Calculated properties

formula  theory  remark  result
Fm$\bar{3}$m LaH$_{2}$(110) on a Fm$\bar{3}$m SrF$_{2}$(110) substrate, lattice match 3  r2SCAN+rVV10  this method failed a lab check: work of separation  work of interfacial separation 1.50 J/m²
Cmc2$_{1}$ Ge$_{2}$ON$_{2}$(100) on a Cmcm Ta$_{3}$N$_{5}$(001) substrate, lattice match 3  r2SCAN+rVV10  -  work of interfacial separation 2.25 J/m²; d$_{min}$ (film–substrate) 1.89 Å; interface dipole potential 4.77 eV
Ru(0001)/δ-MoN-structured MoN(0001) stack  r2SCAN+rVV10  -  work of separation (WoS) 3.97 J/m²; work of adhesion (lesser of the work of separation and twice the metal surface energy) 3.97 J/m²; contact angle 77.1 degrees; equilibrium interface separation d$_{eq}$ 1.27 Å
Pm-3m KZnF3(110) on R-3m LiRhO2(10-14)  r2SCAN+rVV10  -  work of interfacial separation 0.736 J/m²; d$_{min}$ (film–substrate) 2.07 Å; interface dipole potential -0.243 eV